1. tetragonal titanium tantalum vanadium nitride (Ti<sub>2</sub>TaVN<sub>6</sub>) (P-4m2): r2SCAN density ρ 6.37 g/cm³, energy relative to competing phases 96 meV atom⁻¹, cohesive energy E<sub>c</sub> 6.38 eV/atom
2. hexagonal zirconium vanadium boride (Zr<sub>3</sub>VB<sub>8</sub>) (P6/mmm): r2SCAN shear modulus G 238 GPa, modulus of elasticity 543 GPa